compound	system	theory	remark	net Al growth per cycle (400 °C) [atoms/nm²]	net Cu growth per cycle (400 °C) [atoms/nm²]
thermal ALD of CuAl on Al/Cu-terminated η2-CuAl(001) (axes b < c < a) from [CuI]3, then Al(CH3)2Cl, then H2	doses: 10 Pa for 2 s then 100 Pa for 10 s then 100 Pa for 10 s, with 5 s purges	a mean-field microkinetic model on RPBE//rev-vdW-DF2 (worse than guessing on published processes)	this model missed its lab check; growth may be false or begin too cold, as the functionals may put it too far downhill; growth from the precursor alone may be false; saturation is unsure, as dense layers rebuild the surface; unlimited, CVD-like growth from an endless supply of gas; the amount may depend on the film's assumed reach; the co-reactant alone keeps depositing its own metal	46	46